Calculated properties

formula	system	method	remark	core-level Ni 2p3/2 binding energy (from the Fermi level, calibrated to one measured line) [eV]
NiSi(010) (clean surface, Pnma indexing, b = shortest axis)	surface Ni atom (bonded to H and 5 Si, and to Si of the adsorbate; 0.1 Å above the adsorbate-free surface's top heavy atom) beside intact adsorbed SiH2(NHtBu)2, at a coverage of 0.44/nm²	PBEsol ΔSCF on r²SCAN+rVV10 geometries	its lab check passed, but had no case like this; the thin slab distorts; the surface is metastable, as it has a lower form; its calibration, in a metal, may not carry over	853.43